Calculations on Rb₂PoBr₆ (I4/m) with optB86b-vdW yield a computed band gap of 2.46 eV.
With PET-OMat-S (machine-learned potential), we obtain for ZrCu4Ga (F-43m) a mean atomic volume of 14.1 Å^3/atom.
With PBEsol, we obtain for Cu₂Si (Cmcm) a formation energy from the elements of -0.06 eV per atom.
With optB88-vdW, we obtain for Sr2TeBrCl (P3m1) a maximum zone-centre vibrational frequency of the computational cell of 176.2 cm⁻¹.